Simulation summary

V3S8 in P-3m1
functional: r2SCAN meta-GGA
ΔEf: -0.6 eV per atom

Ti2Ru3Sb2 in R3m
functional: r2SCAN meta-GGA
average volume per atom: 17 Å^3/atom

YMgCdIn in F-43m
functional: GGA-PBEsol
density ρ: 6.15 g/cc
electronic DOS g(EF): 0.29 per eV per atom

Lu(TeO3)F in P2_1/m
functional: r2SCAN meta-GGA
ΔEf: -2.6 eV per atom

K2TlAsS3 in P2_13, gap: HSE06, wavelength: 589, thickness: 500
functional: an independent-particle absorption spectrum (r2SCAN+rVV10, shifted to HSE06's gap)
birefringence Δn at 589 nm: 0.000

Th3C2N in P-3m1
functional: PBEsol with the coupling to phonons
linear specific heat coefficient: 11.23 mJ/(mol K²)

CuScOS in P4/nmm
functional: r2SCAN, of the electrons alone, at long wavelengths
refr. index: 2.784
double refraction: 0.156

PdSn2 in Fm-3m
functional: isotropic Eliashberg theory in PBEsol
isotropic Eliashberg Tc: 0.3 K
observed: PdSn2 (phase not stated): superconducting temperature 3.34 K